Calculated properties

ordered FeSn₀.₅Si₀.₅ (#187); MACE-MPA-0 (machine-learned potential); energy of formation -0.13 eV/atom
ordered Nb₀.₈Ta₀.₂N (#166); DFT (PBE); density of states within about 0.2 eV of the Fermi level 0.453 states/eV per atom
BaFe2S3 (Cmcm), +4.5% shear strain between [100] and [001]; PW91; density of states within about 0.4 eV of the Fermi level 0.589 states/eV per atom
Ni₆BSi₂ (#189), +1.6% isotropic strain within the (101̄0) plane; r2SCAN meta-GGA; density of states within about 0.2 eV of the Fermi level 0.411 states/eV per atom